Simulation summary

Within DFT (PBE), CsCr3Te3 (space group P6_3/m, No. 176) is found to have a crystal density of 5.67 g/cc, a ΔE vs. competing phases of -32 meV per atom, an atomization energy per atom of 3.30 eV/atom and a DOS at EF of 0.24 per eV per atom.
Within DFT (r2SCAN), MoTc2N2 (space group R3m, No. 160) is found to have a crystal density of 9.88 g/cc, an atomization energy per atom of 5.85 eV/atom and a DOS at EF of 0.389 per eV per atom.
Within r2SCAN+U, Ni5Te2O12 (space group R3, No. 146) is found to have a crystal density of 6.17 g/cc and a ΔE vs. competing phases of 65 meV per atom.
Within r2SCAN+rVV10, FeI3 (space group P-31m, No. 162) is found to have a crystal density of 5.22 g/cc and an atomization energy per atom of 2.60 eV/atom.
Within DFT (r2SCAN), Ca4Mn (space group P-3m1) is found to have a crystal density of 1.93 g/cc, an atomization energy per atom of 2.12 eV/atom and a DOS at EF of 0.579 per eV per atom.
LaAu2Al (space group Cmcm) was studied in DFT (PBE), where its crystal density equals 10.65 g/cc, its ΔE vs. competing phases equals 59 meV per atom, its atomization energy per atom equals 4.17 eV/atom and its DOS at EF equals 0.55 per eV per atom.
Within r2SCAN+rVV10, AgInS2 (space group Pna21) is found to have a crystal density of 4.91 g/cc, a ΔE vs. competing phases of -9 meV per atom and an atomization energy per atom of 3.54 eV/atom. When AgInS2 (chalcopyrite, I-42d) is measured, the density is 4.97 g/cm³.
Within DFT (PBE), ReO3-type CaZrF6 is found to have a crystal density of 2.56 g/cc, a ΔE vs. competing phases of -51 meV per atom and an atomization energy per atom of 5.74 eV/atom.
Within DFT (r2SCAN), Al2Si3O8F2 (space group P1, No. 1) is found to have a crystal density of 2.86 g/cc and an atomization energy per atom of 6.27 eV/atom.
MnF3 (space group P2_1/c, No. 14) was studied in r2SCAN+U, where its crystal density equals 3.58 g/cc. As measured, MnF3 (triclinic, distorted rhombohedral, P-1) has a density of 3.66 g/cm³ (powder, X-ray diffraction).
Within r2SCAN+U, Li2AlRhO4 (space group Cm) (no spin) is found to have a crystal density of 4.85 g/cc.
Within DFT (r2SCAN), VFe2B2 (space group Amm2) is found to have a crystal density of 6.65 g/cc, a ΔE vs. competing phases of 80 meV per atom, an atomization energy per atom of 5.71 eV/atom and a DOS at EF of 0.35 per eV per atom.
Within r2SCAN+U, LiVF5 (space group C2/c) is found to have a crystal density of 2.97 g/cc and a ΔE vs. competing phases of 14 meV per atom.
Within r2SCAN+rVV10, La2HfN2Se2 (space group I4/mmm, No. 139) is found to have a crystal density of 7.66 g/cc, a ΔE vs. competing phases of 20 meV per atom and an atomization energy per atom of 6.44 eV/atom.
Within DFT (r2SCAN), MgPoO3 (space group P6_3, No. 173) is found to have a crystal density of 6.60 g/cc, a ΔE vs. competing phases of 63 meV per atom and an atomization energy per atom of 4.27 eV/atom.
Y4Zr3O12 (space group P1, No. 1) was studied in DFT (r2SCAN), where its crystal density equals 5.42 g/cc, its ΔE vs. competing phases equals 27 meV per atom and its atomization energy per atom equals 7.38 eV/atom.
Within r2SCAN+rVV10, KSb2 (space group C2/m) is found to have a crystal density of 4.46 g/cc, a ΔE vs. competing phases of -11 meV per atom and an atomization energy per atom of 2.56 eV/atom.
Within r2SCAN+rVV10, Li3BN2 (space group I4/mmm, No. 139) is found to have a crystal density of 1.73 g/cc and an atomization energy per atom of 4.35 eV/atom. Experimentally, Li3BN2 (α, tetragonal, P42212) has a density of 1.75 g/cm³ (experimental density).
Lu2Co17 (space group R-3m, No. 166) was studied in DFT (r2SCAN), where its crystal density equals 9.60 g/cc, its ΔE vs. competing phases equals -5 meV per atom, its atomization energy per atom equals 4.77 eV/atom and its DOS at EF equals 0.84 per eV per atom. In the lab, Lu2Co17 (Th2Ni17 type, P63/mmc) shows a density of 9.29 g/cm³ (X-ray density).
KTaSe3 (space group R3m) was studied in DFT (r2SCAN), where its crystal density equals 5.57 g/cc, its ΔE vs. competing phases equals 159 meV per atom and its atomization energy per atom equals 4.23 eV/atom.
Within DFT (PBE), CaIn2AsP (space group P-3m1, No. 164) is found to have a crystal density of 4.72 g/cc, a ΔE vs. competing phases of 5 meV per atom and an atomization energy per atom of 3.20 eV/atom.
ZrCdAl2 (space group P4/mmm, No. 123) was studied in DFT (r2SCAN), where its crystal density equals 5.83 g/cc, its ΔE vs. competing phases equals 63 meV per atom, its atomization energy per atom equals 3.88 eV/atom and its DOS at EF equals 0.24 per eV per atom.
Within DFT (r2SCAN), K4MgZnSn2 (space group Pmma) is found to have a crystal density of 2.85 g/cc, a ΔE vs. competing phases of 54 meV per atom, an atomization energy per atom of 1.83 eV/atom and a DOS at EF of 0.01 per eV per atom.
Within DFT (PBE), BaLaScO4 (space group I4mm, No. 107) is found to have a crystal density of 5.85 g/cc, a ΔE vs. competing phases of 51 meV per atom and an atomization energy per atom of 6.45 eV/atom.